Computed values

formula, case, method, remark, result
"aqueous-phase reaction SiH3-SiH3 + HF2⁻ (Si–Si cleavage, Si cluster model)", "1 M etchant, no further explicit water, associative path", LC-ωPBE-D3(BJ)/SMD//B3LYP-D4, "this method missed its lab check; the change with temperature is unreliable; B3LYP-D4 and ωB97M-V disagree, so the saddle may be misplaced; with so few waters the barrier may be far off", "log10 of the Eyring rate per bond in s⁻¹ (80 °C, 1 mol/L of etchant) -1.0"
"Si-Cl cleavage in Si(SiH3)3-Cl by F⁻ (halogen-etched Si cluster model, aqueous)", "explicit solvation by 3 further H2O, 1 mol dm⁻³ etchant, by an associative mechanism", PBE0-D3(BJ)/SMD//B3LYP-D4, "this method missed its lab check; the change with temperature is unreliable; rough, as its top isn't a saddle", "log10 of the Eyring rate per bond in s⁻¹ (80 °C, 1 mol/L of etchant) 6.1"
"Si-H bond oxidation by H2O2 with HF in aqueous solution, SiH2(GeH3)-H cluster model of SiGe", "3 more explicit waters, c(etchant) = 1 mol/L, etchant preassembled, oxidation in multiple steps", ωB97M-V/C-PCM//B3LYP-D4, this method missed its lab check; the change with temperature is unreliable, "log10 of the Eyring rate per bond in s⁻¹ (80 °C, 1 mol/L of preassociated etchant) -9.6"
reaction in water of the HF2⁻ anion with the silicon nitride model compound Si(OH)3-NH2 to break the Si–N bond, "1 M etchant, no further explicit water, associative path", PBE0-D3(BJ)/SMD//B3LYP-D4, this method missed its lab check; the change with temperature is unreliable; with so few waters the barrier may be far off; ωB97M-V's Si-N barriers are far below those from measured etch rates, "log10 of the Eyring rate per bond in s⁻¹ (80 °C, 1 mol/L of etchant) 3.4"
aqueous scission of the aluminum–nitrogen bond in Al(OH)F(H2O)-NHAl(OH)2(H2O) (a molecular model for AlN) by HF in the presence of H3O⁺, "via initial addition of the incoming ligand to the metal, 1 M etchant as a preformed complex, 3 added explicit waters", PBE0-D3(BJ)/SMD//B3LYP-D4, "this method missed its lab check; the change with temperature is unreliable; the metal has fewer neighbors than in many solids, so may react far more easily than its film; the metal may hold too few waters; ωB97M-V's barriers on metals are below measured ones; forms with a further bridge, which can be much lower, were left out", "log10 of the Eyring rate per bond in s⁻¹ (80 °C, 1 mol/L of preassociated etchant) 3.8"
Hf–N bond cleavage in Hf(OH)3-NHHf(OH)3 (a cluster model of an oxidized hafnium nitride surface) by H3PO4 in aqueous solution, "3 additional explicit water molecules, 1 M etchant, pathway in which the metal first binds the incoming group", LC-ωPBE-D3(BJ)/SMD//B3LYP-D4, "this method missed its lab check; another path, with a much lower barrier, may be taken instead; rough, as its top isn't a saddle; the metal has fewer neighbors than in many solids, so may react far more easily than its film; the metal may hold too few waters; ωB97M-V's barriers on metals are below measured ones; forms with a further bridge, which can be much lower, were left out", "log10 of the Eyring rate per bond in s⁻¹ (25 °C, 1 mol/L of etchant) 1.0"
Hf–N bond cleavage in Hf(OH)3-NHHf(OH)3 (a cluster model of an oxidized hafnium nitride surface) by HF in aqueous solution, "3 additional explicit water molecules, 1 M etchant, pathway in which the metal first binds the incoming group", r2SCAN-D4/SMD//B3LYP-D4, "this method missed its lab check; the change with temperature is unreliable; the metal has fewer neighbors than in many solids, so may react far more easily than its film; the metal may hold too few waters; ωB97M-V's barriers on metals are below measured ones; forms with a further bridge, which can be much lower, were left out", "log10 of the Eyring rate per bond in s⁻¹ (80 °C, 1 mol/L of etchant) 4.2"
"aqueous HF etching of the Si–O bond in Si(C(CH3)3)(OH)2-OSiH3, a cluster model of a low-κ film or silane monolayer", "explicit solvation by 3 further H2O, 1 mol dm⁻³ etchant, by an associative mechanism", r2SCAN-D4/SMD//B3LYP-D4, this method missed its lab check; the change with temperature is unreliable, "log10 of the Eyring rate per bond in s⁻¹ (80 °C, 1 mol/L of etchant) 0.7"
aqueous-phase reaction of HF with Si(OH)3-SiF3 (Si cluster model) that breaks the Si-Si bond, "explicit solvation by 3 further H2O, 1 mol dm⁻³ etchant, by an associative mechanism", ωB97M-V/C-PCM//B3LYP-D4, this method missed its lab check; the change with temperature is unreliable, "log10 of the Eyring rate per bond in s⁻¹ (80 °C, 1 mol/L of etchant) 4.3"
the aqueous oxidation of the In-P bond of In(OH)2(H2O)-PH2 (a cluster model of InP) by H2O2, "1 further explicit water, etchant at 1 mol/L, multistep oxidation", r2SCAN-D4/SMD//B3LYP-D4, "this method missed its lab check; the change with temperature is unreliable; the metal has fewer neighbors than in many solids, so may react far more easily than its film; the metal may hold too few waters; ωB97M-V's barriers on metals are below measured ones", "log10 of the Eyring rate per bond in s⁻¹ (80 °C, 1 mol/L of etchant) 2.5"
aqueous cleavage of the Ge-O bond of Ge(GeH3)3-OH (a cluster model of germanium) by water, "associative route in pure H₂O, 3 explicit waters in addition to the reactants", r2SCAN-D4/SMD//B3LYP-D4, this method missed its lab check; the change with temperature is unreliable, "log10 of the Eyring rate per bond in s⁻¹ (80 °C, in pure water) -3.2; log10 of the Eyring rate per bond in s⁻¹ (160 °C, in pure water) -1.7"
H2O2-induced oxidation in water of the Si–Ge linkage in a SiH2(GeH3)–GeH3 cluster representing SiGe, multistep oxidation in 1 M etchant with 2 extra explicit solvent waters, r2SCAN-D4/SMD//B3LYP-D4, this method missed its lab check; the change with temperature is unreliable; ωB97M-V's barriers for Ge and SiGe are far above those from measured etch rates, "log10 of the Eyring rate per bond in s⁻¹ (80 °C, 1 mol/L of etchant) -3.5"
"reaction in which HF, acting with the H3O⁺ cation, splits the Y–O bond of Y(OH)2(H2O)–OSi(OH)3 (a cluster model of yttrium silicate) in water", "via initial addition of the incoming ligand to the metal, 1 M etchant as a preformed complex, 3 added explicit waters", PBE0-D3(BJ)/SMD//B3LYP-D4, "this method missed its lab check; the metal has fewer neighbors than in many solids, so may react far more easily than its film; the metal may hold too few waters; ωB97M-V's barriers on metals are below measured ones; forms with a further bridge, which can be much lower, were left out", "log10 of the Eyring rate per bond in s⁻¹ (25 °C, 1 mol/L of preassociated etchant) 5.2"
the aqueous cleavage of the Si-N bond of SiH(OH)2-NHSiH3 (a cluster model of silicon nitride) by H2PO4⁻, "3 further explicit waters, etchant at 1 mol/L, associative path", PBE0-D3(BJ)/SMD//B3LYP-D4, this method missed its lab check; the change with temperature is unreliable; ωB97M-V's Si-N barriers are far below those from measured etch rates, "log10 of the Eyring rate per bond in s⁻¹ (80 °C, 1 mol/L of etchant) 2.9; log10 of the Eyring rate per bond in s⁻¹ (160 °C, 1 mol/L of etchant) 2.8"
"aqueous HF2⁻ cleaving the Si-Si bond of SiF3-SiH2PH2 (phosphorus-doped Si, cluster model)", "explicit solvation by 3 further H2O, 1 mol dm⁻³ etchant, by an associative mechanism", PBE0-D3(BJ)/SMD//B3LYP-D4, this method missed its lab check; the change with temperature is unreliable, "log10 of the Eyring rate per bond in s⁻¹ (80 °C, 1 mol/L of etchant) 4.0"
the aqueous cleavage of the Ti-N bond of Ti(OH)3-NHTi(OH)3 (a cluster model of the oxidised surface of a nitride of Ti) by acid hydrolysis with H3O⁺, "3 further explicit waters, etchant at 1 mol/L, hydrolysis", LC-ωPBE-D3(BJ)/SMD//B3LYP-D4, "this method missed its lab check; the change with temperature is unreliable; rough, as its top isn't a saddle; the metal has fewer neighbors than in many solids, so may react far more easily than its film; the metal may hold too few waters; ωB97M-V's barriers on metals are below measured ones; forms with a further bridge, which can be much lower, were left out", "log10 of the Eyring rate per bond in s⁻¹ (80 °C, 1 mol/L of etchant) 8.5; log10 of the Eyring rate per bond in s⁻¹ (160 °C, 1 mol/L of etchant) 9.4"